Calculated properties

## amorphous Dy0.8Al0.2O1.5/GaN interface
r2SCAN with hybrid band edges results
remark: a learned potential made the glass; this method failed a lab check: barrier for electrons; 4f levels left out
electron barrier: 1.251 eV

## P4/mmm Sr2Nb5O9(001) on Cmc21 Si2N2O(010)
r2SCAN+rVV10 results
remark: this method failed a lab check: work of separation
work of separation: 2.18 J/m²